{"formula": "the reaction Ir(CH2CHCH2)(CO)3* + O* → Ir(CH2CCH2)(CO)3* + OH* on Ir(111)", "xc": "harmonic transition-state theory on optB88-vdW//rev-vdW-DF2", "remark": "the same calculation in rev-vdW-DF2 missed its lab check on barriers; a bond is so stretched that an adsorbate may be little more than its pieces; a ligand is bound by another atom than usual; the barrier may be far too high, as the path may not begin at the reactant's lowest pose", "log10 of the forward rate constant in s⁻¹ (200 °C, per site at unit coverages)": -1.3, "log10 of the forward rate constant in s⁻¹ (300 °C, per site at unit coverages)": 1.3, "log10 of the forward rate constant in s⁻¹ (400 °C, per site at unit coverages)": 3.1}
{"formula": "W at the Σ5 (310)[001] symmetric tilt grain boundary in bcc Mo", "case": "substituting for Mo 2.1 Å from the boundary plane, one solute atom per 0.78 nm²", "xc": "r2SCAN meta-GGA", "remark": "this method missed its lab check", "segregation energy from a substitutional site in bulk Mo (negative if bound) [eV]": 0.07}